LAK run on Y5S6 (C2/m) finished: DOS within ~0.4 eV of EF = 0.355 states/eV per atom
SCAN+rVV10 run on cubic perovskite SrFeO3 (Pm-3m) finished: DOS within ~0.4 eV of EF = 0.176 states/eV per atom, DOS spin polarization near EF = 3.72 %, highest spin magnetic moment among all atomic sites = 3.312 Bohr magnetons; vs measured: ordered moment 2.7 μB (cubic perovskite, for Fe, 77 K, stoichiometric, helical order)
HISS run on AuZn5 (P-62m) finished: DOS within ~0.4 eV of EF = 0.139 states/eV per atom
DFT-r2SCAN run on Al1 Nb2 (No. 140), neutral niobium monovacancy (V_{Nb}), periodic cell with 24 atoms finished: DOS within ~0.4 eV of EF = 0.700 states/eV per atom
LDA (VWN) run on Ag1 Cu4 Sn1 (No. 216) finished: DOS within ~0.4 eV of EF = 0.369 states/eV per atom
rVV10 run on S7 Se1 V1 W3 (No. 6), neutral sulfur monovacancy (v_{S}) (site 1 of 7), periodic cell with 24 atoms finished: DOS within ~0.4 eV of EF = 0.300 states/eV per atom, DOS spin polarization near EF = -6.68 %, net magnetic moment of the simulation cell (spin only) = 1.01 Bohr magnetons, highest spin magnetic moment among all atomic sites = 0.501 Bohr magnetons
rSCAN run on Ir2RhPt12 (I4/m) finished: DOS within ~0.4 eV of EF = 1.433 states/eV per atom
DFT-HSE06 run on Mo1 Ta1 W2 (No. 44), neutral tantalum monovacancy (V_{Ta}), periodic cell with 36 atoms finished: DOS within ~0.4 eV of EF = 0.420 states/eV per atom
BEEF-vdW run on Al9 Ru2 Y3 (No. 71) finished: DOS within ~0.4 eV of EF = 0.421 states/eV per atom
GAM run on Hf3 S5 Te1 (No. 156) (remark: doubtful) finished: DOS within ~0.4 eV of EF = 0.204 states/eV per atom
GAM run on Mo1 Ta7 (No. 166) finished: DOS within ~0.4 eV of EF = 1.113 states/eV per atom
DFT-r2SCAN run on Ca2 Ir3 Pt1 Si4 (No. 21), manganese-on-iridium substitution (Mn_{Ir}) (4-fold site), substituted fraction x = 1/9 finished: DOS within ~0.4 eV of EF = 0.472 states/eV per atom, DOS spin polarization near EF = -3.07 %, net magnetic moment of the simulation cell (spin only) = 3.288 Bohr magnetons, highest spin magnetic moment among all atomic sites = 3.629 Bohr magnetons
DFT-PBEsol run on HfTi3Al2C2 (P3m1), neutral C interstitial, 32-atom cell finished: DOS within ~0.4 eV of EF = 0.413 states/eV per atom
HSE12 run on beta-W-type Nb3In, gallium-on-niobium substitution (Ga_{Nb}), substituted fraction x = 1/24 finished: DOS within ~0.4 eV of EF = 0.767 states/eV per atom
DFT-HSE06 run on HfPt6Cu (P4/mmm), neutral Cu vacancy, 32-atom cell finished: DOS within ~0.4 eV of EF = 0.631 states/eV per atom
DFT-PBEsol run on Cu1 Ni1 Ti4 (No. 123) finished: DOS within ~0.4 eV of EF = 0.766 states/eV per atom, VRH shear modulus G = 62.97 GPa, isotropic Young's modulus in the Voigt–Reuss–Hill (VRH) scheme = 165.1 GPa, elastic modulus C11 = 238.2 GPa, elastic modulus C12 = 80.08 GPa, elastic modulus C13 = 124.6 GPa